Computed values

[r2SCAN+rVV10] NaMg2InTe4 (space group Pc): volume = 35.5 Å³ per atom
[r2SCAN] tetragonal sodium iron sulfide (Na5FeS4) (space group I-42m): density = 2.14 g/cm³, energy above competing phases = 179 meV/atom, cohesive energy = 3.17 eV/atom
[r2SCAN] tetragonal zirconium titanium arsenide (ZrTiAs) (space group P4/nmm): volume = 17.7 Å³ per atom
[r2SCAN] orthorhombic neodymium chromium sulfide (NdCrS3) (space group Pnma) (remark: 4f moments left out): magnetic moment = 0.00 μB per atom